Calculated properties

| crystal | space group | functional | remark | bulk modulus [GPa] | expt. |
|---|---|---|---|---|---|
| triclinic Mg$_{2}$CuAs$_{2}$O$_{8}$ | P$\bar{1}$ | MACE-MPA-0 (machine-learned potential) | - | 70 | - |
| SnZrCl6 | R-3 | PET-MAD-S 1.6 (machine-learned potential) | - | 18 | - |
| cubic YLaIn$_{4}$ | F$\bar{4}$3m | HSE06 | - | 62 | - |
| rhombohedral Ru$_{3}$OsSe$_{8}$ | R$\bar{3}$ | r2SCAN | - | 155 | - |
| tetragonal Co$_{4}$Fe$_{3}$Ge | P4/mmm | PBEsol | - | 211 | - |
| tetragonal Ru$_{3}$MoTi$_{4}$ | P4/mmm | SevenNet-l3i5 (machine-learned potential) | - | 224 | - |
| tetragonal Ag$_{2}$MgGeS$_{4}$ | P$\bar{4}$2m | PET-OMAD-S (machine-learned potential) | - | 62 | - |
| Ti3Te | Pm-3n | PET-OMAD-S (machine-learned potential) | - | 116 | - |
| orthorhombic Al$_{5}$PAs$_{3}$Sb | Imm2 | PBEsol | - | 70 | - |
| orthorhombic Li$_{5}$NaH$_{4}$At$_{2}$ | C222 | PBEsol | - | 26 | - |
| CuAu-type CuInS$_{2}$ | - | PBEsol | - | 77 | CuInS2 (chalcopyrite, I-42d): bulk modulus 71.1 GPa |
| cubic Cs$_{2}$SCl$_{6}$ | Fm$\bar{3}$m | WC | - | 11 | - |
| trigonal Pd$_{2}$ZrP$_{2}$ | P$\bar{3}$m1 | HSE06 | - | 158 | - |
| tetragonal InHg$_{2}$CuTe$_{4}$ | I$\bar{4}$2m | r2SCAN | - | 44 | - |
| monoclinic Ge$_{2}$SnTe$_{2}$S$_{2}$ | Cm | PET-OMAD-S (machine-learned potential) | - | 35 | - |
| hexagonal AlAuTi | P$\bar{6}$m2 | MACE-MPA-0 (machine-learned potential) | - | 125 | - |
| hexagonal MgSrOTe | P6$_{3}$mc | HSE06 | - | 47 | - |
| tetragonal Zn$_{4}$AgInY$_{6}$ | I4/mmm | PET-MAD-S 1.6 (machine-learned potential) | - | 63 | - |
| tetragonal GaAu$_{6}$Nb | P4/mmm | PBEsol | - | 163 | - |
| monoclinic Nb$_{2}$W$_{2}$Si$_{3}$Ge | Pm | PBEsol | - | 193 | - |
| tetragonal K$_{2}$Fr$_{2}$OCl$_{2}$ | I4/mmm | PET-MAD-S 1.6 (machine-learned potential) | - | 16 | - |
| Na2InBiI6 | R3 | PET-OMAD-S (machine-learned potential) | - | 14 | - |
| trigonal ordered VI$_{0.25}$Br$_{1.75}$ | P3m1 | MACE-MPA-0+D3(BJ) (machine-learned potential) | not the ground state | 16 | - |
| hexagonal AlNaAsH | P6$_{3}$mc | PBEsol | - | 37 | - |
| rhombohedral CdSrAsI | R$\bar{3}$m | rVV10 | - | 26 | - |
| Cu2HgTiSSe3 | Cm | PBEsol | - | 72 | - |
| monoclinic FeNaS$_{2}$ | C2/m | HSE06 | not the ground state; doubtful: it relaxed to a cell whose proportions differ from the given one's by over 8% | 42 | - |
| tetragonal Nb$_{7}$Ti | P4/mmm | PBEsol | - | 172 | - |
| rhombohedral Ga$_{3}$In$_{2}$AsP$_{4}$ | R3m | PET-OMat-S+D3(BJ) (machine-learned potential) | - | 69 | - |
| monoclinic TcBa$_{2}$H$_{7}$ | Cm | PET-OMat-S+D3(BJ) (machine-learned potential) | - | 38 | - |
| Ba2NbSnO6 | Fm-3m | PBEsol | - | 138 | - |
| Cd4SSeTe2 | Amm2 | PET-OMAD-S (machine-learned potential) | - | 47 | - |